Computed values

| Crystal | Symmetry | System | Functional | Remark | E_form [eV] |
|---|---|---|---|---|---|
| TiTaNb2Co8 | P-4m2 | neutral Nb vacancy, 24-atom cell, from the pure elements | MACE-MPA-0 (machine-learned potential) | - | 2.81 |
| HgGa2Se3Te | P1, #1 | neutral Te vacancy (V_Te), supercell size: 35 atoms, reference: pure elements | DFT-LDA | doubtful: it includes the strain energy of another functional's geometry | 2.12 |
| Cd4Al6O12S | I-43m | neutral Cd-on-Al antisite, 46-atom cell, from the pure elements | HSE | doubtful: it includes the strain energy of another functional's geometry | 8.95 |
| YSc3Al2N6 (yttrium scandium aluminum nitride) | P-3m1, #164 | neutral N vacancy (V_N) (next to 3 Al and 3 Y), supercell size: 48 atoms, reference: pure elements | BEEF-vdW | - | 3.10 |
| HgZn5Se3Te3 | P3m1 | neutral Se-on-Zn antisite (site 3 of 5), 36-atom cell, from the pure elements | HSE | - | 2.93 |
| intermetallic TaV2Mn3 | P4/mmm, #123 | neutral Mn antisite on the vanadium site (Mn_V), supercell size: 24 atoms, reference: pure elements | MACE-MPA-0 (machine-learned potential) | - | 0.83 |
| In2AlP3 (indium aluminum phosphide) | Pm, #6 | neutral P antisite on the Al site (P_Al) (site 2 of 2), supercell size: 24 atoms, reference: pure elements | HSE | doubtful: it includes the strain energy of another functional's geometry | 3.49 |
| Rh3Bi2S2 | I213 | neutral H interstitial, 28-atom cell, from the pure elements | r²SCAN | - | 0.43 |
| GaAl5P2As4 | P3m1, #156 | neutral Ga antisite on the Al site (Ga_Al) (site 5 of 5), supercell size: 48 atoms, reference: pure elements | PET-OMat-S (machine-learned potential) | - | 0.39 |
| In2GaP3 (indium gallium phosphide) | Cm, #8 | neutral P vacancy (V_P) (site 1 of 6), supercell size: 36 atoms, reference: pure elements | r²SCAN | doubtful | 3.14 |
| B3P2Sb | P3m1 | neutral B-on-P antisite (site 4 of 4), 48-atom cell, from the pure elements | GGA-PBEsol | doubtful | 2.73 |
| KLi6IrO6 | R-3m | neutral Li vacancy, 28-atom cell, from the pure elements | SevenNet-0 (machine-learned potential) | - | 2.54 |
| intermetallic NbMo15 | Pm-3m, #221 | neutral interstitial B atom (B_i), in the niobium-rich limit, using a cell of 32 atoms | BEEF-vdW | doubtful: it includes the strain energy of another functional's geometry | 1.92 |
| MgZn6O7 (magnesium zinc oxide) | Imm2, #44 | neutral Zn vacancy (V_Zn) (site 1 of 3), supercell size: 28 atoms, reference: pure elements | r²SCAN+D3(BJ)-ATM | - | 6.30 |
| TiW3N4 (titanium tungsten nitride) | Imm2, #44 | neutral native N interstitial (N_i), supercell size: 32 atoms, reference: pure elements | MS-PBEl | doubtful: it includes the strain energy of another functional's geometry | 4.58 |
| HfZr2N | Immm | neutral Hf vacancy, 36-atom cell, from the pure elements | SevenNet-l3i5 (machine-learned potential) | - | 2.54 |
| Ga3Al3PAs5 | Pm, #6 | neutral Ga vacancy (V_Ga) (next to 3 As and 1 P), supercell size: 24 atoms, reference: pure elements | PBEsol+D3 | doubtful: it includes the strain energy of another functional's geometry | 3.68 |
| intermetallic Sc2Pd5Al | Pbam, #55 | neutral Pd vacancy (V_Pd) (next to 2 Al, 6 Pd and 4 Sc), supercell size: 32 atoms, reference: pure elements | HSE | doubtful: it includes the strain energy of another functional's geometry | 1.90 |
| intermetallic Ca2LaCu | P4mm, #99 | neutral Ca vacancy (V_Ca) (13-fold site), supercell size: 32 atoms, reference: pure elements | GGA-PBEsol | - | 1.26 |
| VSbO5 | C2/c, #15 | neutral vanadium vacancy (Vac_V), supercell size: 28 atoms, reference: pure elements | r²SCAN+D3(BJ)-ATM | doubtful: it includes the strain energy of another functional's geometry | 13.69 |
| Ba2SrIn2As4 | P-1 | neutral As vacancy (3-fold site), 36-atom cell, from the pure elements | GGA-PBEsol | - | 1.77 |
| ordered NbMoS3.5Se0.5 | P3m1, #156 | neutral S vacancy (V_S) (site 6 of 7), supercell size: 36 atoms, reference: pure elements | r²SCAN+D3(BJ) | - | 3.58 |
| SrTiO3 (strontium titanium oxide) | R-3c, #167 | neutral Sr vacancy (V_Sr), supercell size: 40 atoms, reference: pure elements | GGA-PBEsol | - | 8.82 |
| Sr3La4O9 | R3 | neutral Sr-on-La antisite (site 2 of 4), 32-atom cell, from the pure elements | r²SCAN | - | 3.86 |